formula, symmetry, case, method, electron affinity [eV]
MoSeTe, P3̄m1, "2D sheet, 2 layers thick", HSE06@PBE, 3.2